Calculated properties

- Ni5CuAl6 (Cmmm), +2.4% shear strain between [001] and [100]: r²SCAN electronic DOS in a window of about ±0.4 eV centered on the Fermi energy 0.333 states/eV per atom
- L10 AgAu, uniaxial strain ∥ [100]: +2%: optB88-vdW atomic volume 17.8 A^3/atom
- Ga3AlN4 (R-3m, rhombohedral), (0001) plane strained biaxially by -0.75%: GGA-PBE cell parameter a 2.962 Å, c-axis lattice parameter 29.33 Å, D_calc 6.529 g/cm3, mean NN distance 2.093 Å, smallest first-neighbour distance of aluminum 2.061 Å, longest Al–neighbour distance in the first coordination sphere 2.061 Å
- InGa5As3Bi3 (P3m1): PET-OMat-S+D3(BJ) (machine-learned potential) (remark: without LO-TO splitting) highest optical phonon frequency at Γ 241 1/cm
- ScN (scandium(III) nitride) (P6_3mc, hexagonal), keeping the InN lattice: B3PW91 calculated minimum direct band gap 4.550 eV; vs experiment: unstrained ScN (rock-salt, Fm-3m): smallest direct gap = 2.1 eV
- CdZnS2 (P-4m2, tetragonal): CHGNet 0.3.0 (machine-learned potential) atomic volume 23.0 A^3/atom
- Cd4ZnSe4Te (R3m, rhombohedral), uniaxial strain ∥ [0001]: +1%: Stillinger-Weber (force field) atomic volume 27.8 A^3/atom
- Mn3Fe3Ge2 (P-6m2), -1.5% uniaxial strain along [0001]: CHGNet 0.3.0 (machine-learned potential) energy relative to the unstrained structure 0.751 meV per atom, stress along the uniaxial loading direction (positive for tension) -1.509 GPa
- Sr2HfSnO6 (I4/m, tetragonal): GGA-PBE (remark: doubtful: it includes the strain energy of another functional's geometry) heat of formation -2.76 eV/atom
- NiMn (P4/mmm, tetragonal), uniaxial strain ∥ [001]: -0.75%: GGA-PBEsol magnetization M 0.00 μ_B/atom
- Ta2WC3 (C2/m, monoclinic), 15 GPa: GGA-PBEsol calculated E_gap 0.00 eV
- MgZnSi2O6 (Pmc2_1, orthorhombic), keeping the MgZnGe2O6 lattice: GGA-PBE directional harmonic mean hole mass ⟨1/m_h*⟩⁻¹ 5.234 m_e